First-principles data

Fe2AsPTe2 (P-1)
functional: r²SCAN+rVV10
remark: doubtful
mean electron effective mass: 1.09 m_e

AgKCsAs (Ama2)
functional: HSE
mean electron effective mass: 0.26 m_e

Ag4Ca2Ba2AsP3 (Cm)
functional: r²SCAN
remark: doubtful: the gap is so narrow that the bands may be inverted
mean electron effective mass: 0.62 m_e

PtSeBr2 (P21/m)
functional: r²SCAN+rVV10
mean electron effective mass: 0.52 m_e

SnLi2K2Te4 (C222)
functional: GGA-PBEsol
mean electron effective mass: 0.28 m_e

BaLi2SbP (I4mm)
functional: MS-PBEl
mean electron effective mass: 0.40 m_e

GaNi2Zr2Sb (I-42d)
functional: LDA+U
remark: doubtful: the gap is so narrow that the bands may be inverted
mean electron effective mass: 0.26 m_e

RhKO2 (Fd-3m)
functional: TPSS
remark: doubtful
mean electron effective mass: 1.65 m_e

Sc3K3Te5Se (Cm)
functional: HSE
remark: doubtful
mean electron effective mass: 0.60 m_e

CsKNa2Se2 (P4mm)
functional: mBJ
mean electron effective mass: 0.37 m_e

Lu4Se5S (Pm)
functional: GGA-PBEsol
mean electron effective mass: 0.56 m_e

MgSiPAs (I212121)
functional: TASK
mean electron effective mass: 0.34 m_e